DFT results

1. interstitial hydrogen in amorphous indium tungsten zinc oxide (In:W:Zn = 3:1:2), 155-atom cell, configuration 3: DFT (r2SCAN) (remark: a learned potential made the glass; the activation energy is too high, to judge by measurements on In-Ga-Zn oxides) activation energy for long-range migration out of the deepest trap site, charge +1 1.29 eV
2. interstitial H in amorphous SnO2, 156-atom sample no. 6: DD-PBE0 (remark: a learned potential made the glass; the activation energy is too high, to judge by measurements on In-Ga-Zn oxides) activation energy for long-range migration out of the deepest trap site, charge +1 1.43 eV
3. interstitial hydrogen in amorphous tin zinc oxide (Sn:Zn = 1:2), 154-atom cell, configuration 5: hybrid DFT (HSE06) (remark: a learned potential made the glass; the activation energy is too high, to judge by measurements on In-Ga-Zn oxides) activation energy for long-range migration out of the deepest trap site, charge +1 1.22 eV
4. interstitial hydrogen in amorphous indium gallium zinc oxide (In:Ga:Zn = 2:1:1), 171-atom cell, configuration 7: HISS (remark: a learned potential made the glass; the activation energy is too high, to judge by measurements) activation energy for long-range migration out of the deepest trap site, charge +1 1.15 eV
5. interstitial hydrogen in amorphous indium gallium zinc oxide (In:Ga:Zn = 1:2:1), 171-atom cell, configuration 3: DFT (r2SCAN) (remark: a learned potential made the glass; the activation energy is too high, to judge by measurements) activation energy for long-range migration out of the deepest trap site, charge +1 1.29 eV
6. V_O defect in amorphous In-Zn oxide, In/Zn = 1/3, 153-atom cell, configuration 5: HISS (remark: a learned potential made the glass; not checked against measurements) activation energy for long-range migration out of the deepest trap site, charge +2 1.58 eV